{"formula": "4H-SiC", "case": "Al-B pair (Al_Si–B_C), 4H polytype, charge -1, spin 1/2, on the hexagonal site of Si and the quasi-cubic site of C, about Cs symmetry, nucleus: C with 4 Si at 1.88 to 1.90 Å, 2.99 Å from the atom with the most spin", "xc": "HSE06", "isotropic ¹³C hyperfine coupling a [MHz]": 14.8, "axial ¹³C hyperfine coupling b (A∥ = a + 2b) [MHz]": 3.94, "net spin on the atom (in its Voronoi cell) [electrons]": 0.037, "net s spin on the atom (in its PAW sphere) [electrons]": 0.003, "net p spin on the atom (in its PAW sphere) [electrons]": 0.021}
{"formula": "C", "sg": "Fd-3m, cubic", "case": "substitutional Hg impurity (Hg_C), charge 0, spin 1, about C2v symmetry, nucleus: C with 4 C at 1.53 to 1.58 Å, 3.8 Å from the atom with the most spin, mean of 2 alike", "xc": "HSE06", "isotropic ¹³C hyperfine coupling a [MHz]": 6.17, "axial ¹³C hyperfine coupling b (A∥ = a + 2b) [MHz]": 0.58, "net spin on the atom (in its Voronoi cell) [electrons]": 0.010, "net s spin on the atom (in its PAW sphere) [electrons]": 0.002, "net p spin on the atom (in its PAW sphere) [electrons]": 0.005}